DFT results

At the LDA+U level, BiCuBr₂I₂ (P2/m, #10) (under 1.5 GPa) shows a calculated minimum vertical band gap of 0.876 eV. According to GFN1-xTB (tight binding), PbSi₅C₆ (P3m1, #156) has a calculated minimum vertical band gap of 2.459 eV. At the GGA-PBE level, AgAlAs2P2 (C2) (at 1.5 GPa) shows a calculated minimum vertical band gap of 1.183 eV. According to GGA-PBE, NbTaY₂O₈ (P2, #3) (uniaxial [010] strain of +3%) has a calculated minimum vertical band gap of 3.860 eV. At the r²SCAN+D3(BJ) level, AuCu5Br6 (P3m1) shows a calculated minimum vertical band gap of 0.437 eV. At the HSE level, MgCdSe₂ (P3m1, #156) shows a calculated minimum vertical band gap of 2.379 eV. At the HSE06@PBE level, Ba2LaNbO6 (C2/m) (-3.6% biaxial strain in the (001) plane, other dimensions held) shows a calculated minimum vertical band gap of 5.102 eV. According to r²SCAN, Ge₂Si (P3m1, #156) (+3% biaxial strain parallel to (0001)) (remark: doubtful: the gap is so narrow that the bands may be crossed or inverted) has a calculated minimum vertical band gap of 0.289 eV. At the GFN1-xTB (tight binding) level, tungsten disulfide (WS₂) (P6₃/mmc, #194) (+4.5% biaxial strain parallel to (0001), zero out-of-plane strain) shows a calculated minimum vertical band gap of 1.515 eV. In the lab, unstrained WS2 (P63/mmc) shows a smallest direct gap of 2.0 eV (300 K, A exciton transition energy, exciton binding not added). According to PBE+D4, CsCl-type cesium auride (uniaxial [001] strain of +2.4%) has a calculated minimum vertical band gap of 1.554 eV. According to LDA, RbLiTa2O6 (Fm-3m) (at 2.5 GPa) has a calculated minimum vertical band gap of 2.109 eV. According to PBE0, SnCsClI₂ (Pmmm, #47) has a calculated minimum vertical band gap of 2.925 eV.